Calculated properties

| Compound | Symmetry | Case | Method | Result |
|---|---|---|---|---|
| Ga2HgO6Sr2 | R-3m | - | HSE06@PBE | theoretical direct gap Eg,dir 2.088 eV |
| NTi | Fm-3m | lattice parameters set to ZrN values | PBEsol | mean nearest-neighbour (NN) spacing 2.277 angstrom; ⟨d⟩ from the Ti site to its 6 NNs 2.277 angstrom |
| KLaPt2Sb2 | Pmm2 | biaxial ε∥ = -1.5%, (001) plane | PBE | maximum first-shell K–neighbour separation r_max 3.514 angstrom; out-of-plane strain normal to (001) 1.383 % |
| As2SrZn2 | P-3m1 | - | PBE+rVV10L | mean atomic volume 22.7 Å^3/atom |
| BiSb3Se4Te2 | - | sheet | PBE | E_vac − E_CBM 4.79 eV |
| Ge5Si | P3m1 | - | Tersoff (force field) | mean atomic volume 22.2 Å^3/atom |
| BaSi | Cmcm | - | LDA | electronic density of states near the Fermi level (within about 0.2 eV) 0.353 states/eV per atom |
| monoclinic AlGaO3 | - | biaxial ε∥ = +1.5%, (001) plane | PBEsol | maximum first-shell Ga–neighbour separation r_max 2.086 angstrom |